Simulation summary

According to transition-state theory on r²SCAN+rVV10 (no better than guessing on published processes), the initial uptake of HfCl4 with no inhibitor on bare copper(111) versus amorphous SiO$_2$, OH coverage 4.1 nm⁻² (precursor pressure of 10 Pa) (remark: this method missed its lab check on sticking probabilities; first steps on ideal surfaces, not a film's selectivity; one patch of a glass that a learned potential made; the limits are for a further step that takes 1 s or no time; the slab has a lower form; this approach missed its lab check on selectivity) has a lower limit of log10 of the uptake-rate ratio Cu(111)/SiO$_2$ at 150 °C of -3.0, a lower limit of log10 of the uptake-rate ratio Cu(111)/SiO$_2$ at 250 °C of -5.5, a lower limit of log10 of the uptake-rate ratio Cu(111)/SiO$_2$ at 350 °C of -7.1, an upper limit of log10 of the uptake rate on Cu(111) over that on SiO$_2$ at 150 °C of 0.0, an upper limit of log10 of the uptake rate on Cu(111) over that on SiO$_2$ at 250 °C of 0.0 and an upper limit of log10 of the uptake rate on Cu(111) over that on SiO$_2$ at 350 °C of 0.0.